Formula  Symmetry  Case  Method  Result
tetragonal FeP2O6  I4_122  -  r2SCAN+U  formation energy -2.21 eV per atom
orthorhombic BaAg2GeSe4  I222  -  r2SCAN+rVV10  formation energy -0.84 eV per atom
Hg2CuTi-type Ti2MnAl  -  -  r2SCAN  net magnetic moment 0.00 μB per atom
Chevrel-phase Mo3Te4  -  -  r2SCAN+D4  density 7.35 g/cm³; energy above competing phases -31 meV/atom; states at Fermi level 0.36 per eV per atom
rhombohedral Ti2Be4B2C3  R-3m  -  r2SCAN+rVV10  density 3.64 g/cm³; energy above competing phases 41 meV/atom; cohesive energy 6.17 eV/atom; states at Fermi level 0.14 per eV per atom
MnCrF4  I41md  -  r2SCAN  formation energy -2.76 eV per atom
B3O4F  Pc  -  r2SCAN+rVV10  volume 11.6 Å³ per atom
tetragonal K2AlCl4F  P4/mmm  -  r2SCAN+rVV10  density 2.30 g/cm³; energy above competing phases 14 meV/atom; cohesive energy 3.91 eV/atom
tetragonal lithium iron dioxide  I-42d  -  PBE  net magnetic moment 0.00 μB per atom
orthorhombic KCd4P3  Cmcm  -  r2SCAN  net magnetic moment 0.00 μB per atom
perovskite-type YRh3B  Pm-3m  -  r2SCAN  formation energy -0.83 eV per atom
tetragonal NaBrF2  I-4m2  -  r2SCAN  formation energy -1.73 eV per atom
orthorhombic CsInCrSe3  Cmcm  -  r2SCAN+rVV10  density 4.80 g/cm³; energy above competing phases 104 meV/atom; cohesive energy 3.46 eV/atom
orthorhombic Pb2CoVO5  Pnma  -  r2SCAN+U  energy above competing phases 98 meV/atom
trigonal La4Sn2BrCl3  P3m1  -  HSE06 with spin-orbit coupling  band gap with spin-orbit coupling in HSE06 0.36 eV; spin splitting at the valence edge in HSE06 0.000 meV; Rashba coefficient of the valence edge in HSE06 0.00 eV Å; spin splitting at the conduction edge in HSE06 0.000 meV; Rashba coefficient of the conduction edge in HSE06 0.07 eV Å; share of the conduction edge's spins on one axis in HSE06 98 %
cubic YMgPd2  Fm-3m  -  r2SCAN  volume 18.9 Å³ per atom
BaCo3O4  P2/m  -  r2SCAN+U  density 6.37 g/cm³; energy above competing phases 111 meV/atom
monoclinic CoVO4  P2/c  spin-restricted  r2SCAN  volume 9.0 Å³ per atom
tetragonal RbMnClF4  P4/mmm  -  r2SCAN+U  volume 19.1 Å³ per atom
Ba4(Se2)(SeH)2F4  I4/mmm  -  HSE06  theoretical band gap 2.57 eV
rock-salt caesium fluoride  Fm-3m  -  HSE06  theoretical least direct gap 7.49 eV
Pb2TeBr2  R-3m  -  vdW-DF-cx  density 6.71 g/cm³
Zn3MoN4  Pmn21  -  GW (G0W0@r2SCAN)  theoretical band gap 3.34 eV
triclinic LiNiMn2F7  P-1  -  HSE06  theoretical least direct gap 4.74 eV; density 3.87 g/cm³
Lu2AgCuSe4  P2/m  -  HSE06  theoretical band gap 2.05 eV
tetragonal KEu2BiO  P4/mmm  -  r2SCAN  largest atomic moment 6.73 μB; magnetisation 1.23 T; size of the spin polarisation at Fermi level 98 %; lead of parallel spins over the best other order 4 meV per magnetic atom
rhombohedral Gd2Mg15  R-3m  -  PBE  volume 24.2 Å³ per atom
NaAuSb  P63/mmc  -  r2SCAN  volume 25.7 Å³ per atom
orthorhombic Rb2MgSe2  Ibam  -  HSE06  theoretical band gap 3.24 eV
orthorhombic CeMo4O13  Cmm2  -  r2SCAN  density 5.31 g/cm³; energy above competing phases 79 meV/atom; cohesive energy 5.83 eV/atom; states at Fermi level 0.19 per eV per atom
rhombohedral RbBaCuC4  R3m  -  HSE06  formation energy 0.29 eV per atom
hexagonal BaPt2Zn3  P6/mmm  -  r2SCAN  density 10.24 g/cm³; cohesive energy 3.57 eV/atom; states at Fermi level 0.33 per eV per atom